Hf4Si4Te3S (I4mm, tetragonal) by DFT-PBEsol => energy relative to the composition-weighted average of HfSiS and HfSiTe in their P4/nmm forms 35.84 meV per atom